First-principles data

Task: estimate the r²SCAN result for MgCrNi6 intermetallic (P4/mmm, no. 123).
Answer: L* 88, colour parameter a* 1, b* 5 and C* (CIELAB color) 5

Task: estimate the r²SCAN result for Hf2WGa2 (P4/mbm).
Answer: unscreened free-carrier plasma energy ħω_p 4.27 eV, smallest principal Drude plasma energy ħω_p 3.92 eV, lowest plasmon frequency 18.44 eV, solar absorptance of an opaque sample 49 %, visible light transmittance of a 10 nm film 31 % and energy width ΔE of the hyperbolic window 0.00 eV